Calculated properties

ordered Y₃Ta₀.₅Nb₀.₅O₇ (C2/m, no. 12)
functional: LDA
computed widest gap near the Fermi level: 3.065 eV
computed gap between filled and empty levels: 3.065 eV

Y₂ZrSb₃ (I4/mmm, no. 139), Pb at the Sb position (Pb_Sb) (next to 2 Y and 4 Zr), 1 in 15
functional: PET-OMat-S (machine-learned potential)
substitution energy: 0.96 eV

TiTa₂Ru₄Al, slab model of the (110) surface, about 9 Å thick, with Ag for the outermost Al
functional: GGA-PBEsol
mean distance to the nearest neighbour: 2.579 Å
height between the outermost atoms: 7.508 Å
distance from a replaced site to the nearest atom of the rest of the film: 2.714 Å

CoO2, Pd substituting for Co in a sheet, 1 in 12
functional: GGA-PBEsol
substitution energy: 1.78 eV

BaPbHfNbO₆ (F4̄3m, no. 216)
functional: r²SCAN
volume: 13.9 Å³/atom

Sr₃MgV₂O₉ (P3̄m1, no. 164), Mo at the vanadium position (Mo_V), 1 in 6
functional: r²SCAN
lattice constant a: 5.493 Å
lattice constant c: 6.742 Å
mean distance from the doped site to its 6 nearest neighbours: 1.906 Å
change in volume per atom: 1.364 %

ordered Cd₀.₅Zn₀.₅O (R3m, no. 160), Se at the O position (Se_O) (next to 3 Cd and 1 Zn), 1 in 16
functional: HSE06
substitution energy: 2.68 eV

ordered AgBTe₀.₂₅S₀.₂₅Se₁.₅ (P1, no. 1)
functional: M08-HX
computed band gap: 4.47 eV

NaInSeTe (Cc, no. 9)
functional: HSE06
computed widest gap near the Fermi level: 2.264 eV
computed gap between filled and empty levels: 2.264 eV

Sc₄CS₃(100) slab (I4/mmm, no. 139), 7.6 Å film
functional: HSE06
remark: doubtful: it includes the strain energy of another functional's geometry
surface energy: 0.61 J/m2

W₆P₅N (P6̄2m, no. 189)
functional: r²SCAN
density of states within about 0.4 eV of the Fermi level: 0.430 states/eV per atom
energy of mixing from WN and WP in the P-6m2 structure: 115.8 meV/atom

L12 USn₃(111) slab, 10.5 Å film
functional: r²SCAN
remark: not the ground state; doubtful: it includes the strain energy of another functional's geometry
surface energy: 0.44 J/m2